First-principles data

Task: estimate the PET-OMat-S (machine-learned potential) result for C1 Hf1 Mo1 N1 (#6) (remark: without LO-TO splitting).
Answer: highest optical phonon frequency at Γ 748 cm-1

Task: estimate the MACE-MPA-0 (machine-learned potential) result for Li2SO3 (Cc) (remark: without LO-TO splitting).
Answer: highest optical phonon frequency at Γ 898 cm-1

Q: What does rev-vdW-DF2 give for Br1 I1 Pb1 (#156) ((0001) plane strained biaxially by +1.6%, remaining dimensions unchanged) (remark: without LO-TO splitting)?
A: The highest optical phonon frequency at Γ is 112 cm-1.

Task: estimate the PET-OMAD-S (machine-learned potential) result for Ge2 Si2 Sr1 Zr1 (#44) (remark: without LO-TO splitting).
Answer: highest optical phonon frequency at Γ 420 cm-1